Relaxed structures from a DFT study of the aqueous cleavage of the Si-Si bond of SiH(SiH3)2-SiH3 (a cluster model of silicon) by HF; 6 further explicit waters

They can include metastable forms and fragments. Learned potentials proposed many of the starting structures.

The reactants' complex (1 F, 23 H, 6 O and 4 Si atoms, singlet), relaxed in B3LYP-D4 in a continuum of water:
34
pbc="F F F"
Si 2.112 1.076 1.968
Si 1.119 -0.681 0.773
Si 2.754 -1.761 -0.517
Si 0.171 -2.213 2.275
F -1.15 2.045 -1.92
O -2.258 -0.088 -1.879
O -0.994 3.099 0.471
O -2.805 -0.763 0.549
O -2.005 1.237 2.173
O -0.254 -1.452 -2.831
O 1.031 0.95 -2.964
H 2.584 2.144 1.047
H 3.279 0.572 2.739
H 1.146 1.679 2.925
H 0.064 -0.126 -0.108
H 3.882 -2.171 0.363
H 3.289 -0.854 -1.567
H 2.213 -2.979 -1.175
H -0.562 -3.286 1.553
H 1.25 -2.846 3.079
H -0.769 -1.54 3.209
H -1.8 0.882 -1.874
H -1.546 -0.714 -2.241
H -2.472 -0.358 -0.916
H -0.089 3.417 0.605
H -1.007 2.714 -0.445
H -3.76 -0.855 0.684
H -2.514 -0.045 1.176
H -1.33 0.969 2.814
H -1.567 1.916 1.597
H 0.325 -0.654 -2.941
H -0.39 -1.8 -3.726
H 1.776 1.043 -2.352
H 0.281 1.442 -2.544

The products' complex (1 F, 23 H, 6 O and 4 Si atoms, singlet), relaxed in B3LYP-D4 in a continuum of water:
34
pbc="F F F"
Si 1.055 0.792 -3.275
Si 1.125 -0.646 -1.418
Si -0.137 -2.616 -1.634
Si 1.114 -2.844 2.24
F 2.711 -1.157 -1.338
O 1.451 3.166 0.197
O -1.373 0.226 -1.354
O 1.024 1.639 2.449
O -1.241 2.703 -0.341
O -1.722 1.604 2.187
O -2.513 -0.697 0.988
H 0.759 2.19 -2.867
H 0.007 0.349 -4.231
H 2.362 0.785 -3.988
H 0.95 0.035 -0.118
H -0.884 -2.913 -0.383
H -1.114 -2.493 -2.747
H 0.753 -3.773 -1.923
H 2.082 -2.866 3.365
H 1.841 -3.034 0.962
H 0.125 -3.935 2.414
H 2.059 2.709 -0.404
H -0.281 2.913 -0.262
H 1.403 2.591 1.001
H 0.413 -1.537 2.215
H -1.944 0.204 -2.137
H 1.319 0.725 2.318
H 0.038 1.588 2.422
H -1.346 1.18 -1.056
H -1.502 2.459 0.575
H -2.057 0.728 1.861
H -2.323 1.879 2.897
H -2.027 -1.484 1.277
H -2.129 -0.47 0.108

The reactants' complex (1 F, 23 H, 6 O and 4 Si atoms, singlet), relaxed in B3LYP-D4 in a continuum of water:
34
pbc="F F F"
Si -0.404 -2.353 -2.44
Si 0.284 -0.297 -1.544
Si -0.544 1.437 -2.891
Si 2.628 -0.184 -1.566
F -2.807 -1.065 1.329
O 0.805 0.676 2.507
O -1.869 0.936 2.18
O -0.936 -3.012 1.192
O -1.68 2.866 0.319
O 1.456 -1.842 1.8
O 1.014 2.828 0.779
H 0.319 -3.49 -1.813
H -1.865 -2.558 -2.256
H -0.112 -2.369 -3.899
H -0.215 -0.152 -0.154
H 0.016 2.753 -2.492
H -0.147 1.174 -4.301
H -2.028 1.512 -2.834
H 3.098 1.054 -0.886
H 3.107 -0.148 -2.973
H 3.246 -1.355 -0.892
H -0.9 0.802 2.361
H 1.05 2.027 1.354
H 1.142 0.838 3.401
H -2.378 -0.157 1.701
H 1.086 -0.251 2.272
H -1.638 -2.324 1.244
H -1.195 -3.683 1.842
H -2.019 3.73 0.596
H -1.896 1.661 1.495
H 1.846 -2.349 2.528
H 0.598 -2.297 1.599
H -0.694 2.938 0.388
H 1.631 2.652 0.053

An intermediate (1 F, 23 H, 6 O and 4 Si atoms, singlet), relaxed in B3LYP-D4 in a continuum of water:
34
pbc="F F F"
Si 0.168 -2.36 -1.715
Si -0.446 -0.116 -1.447
Si -1.312 1.033 -3.293
Si 1.859 0.585 -2.028
F -2.2 -0.61 -0.876
O 0.893 1.516 2.494
O -1.47 0.811 3.154
O -2.188 -1.303 1.629
O 2.085 -0.583 1.702
O 0.235 -2.49 2.102
O 0.724 3.309 0.612
H -0.818 -3.372 -1.239
H 0.396 -2.625 -3.166
H 1.458 -2.656 -1.028
H -0.312 0.572 -0.134
H -2.749 0.79 -3.61
H -1.16 2.504 -3.095
H -0.531 0.689 -4.516
H 2.062 2.064 -2.204
H 2.483 -0.009 -3.258
H 2.848 0.237 -0.945
H -2.113 1.527 3.033
H 0.842 2.194 1.739
H 1.385 0.669 2.146
H -1.794 0.06 2.589
H -0.071 1.243 2.742
H -3 -1.78 1.859
H -2.266 -1.06 0.666
H 1.424 -1.326 1.764
H 2.316 -0.502 0.761
H -0.666 -2.137 1.902
H 0.307 -3.316 1.6
H 0.066 3.032 -0.047
H 1.548 3.41 0.109
